Within HSE06 hybrid DFT, an antimony atom occupying a gallium lattice site (Sb_Ga) in wurtzite gallium nitride (space group P63mc) (overall spin moment 1 μB when the defect charge is +1, 0 μB when it is 0) is found to have a (0/+1) level relative to the valence band maximum of 2.74 eV and a (0/+1) level's depth below the conduction band minimum of 0.48 eV.

Within optB88-vdW//r2SCAN+rVV10, the reaction C2H5S* + H2 → EtSH + H* at a full inhibitor layer of ethanethiol (bound by EtSH → C2H5S* + ½ H2; 6.3 per nm²) on clean ruthenium (0001) surface (in-plane cell area 1.57 nm²) (remark: r2SCAN+rVV10 missed its lab check on layers' densities and losses) is found to have a reaction energy from the separated reactants to the adsorbed products of 0.46 eV, a reaction energy to the fully separated products, referenced to the separated reactants of 0.92 eV and an energy of desorption of the volatile product of 0.46 eV.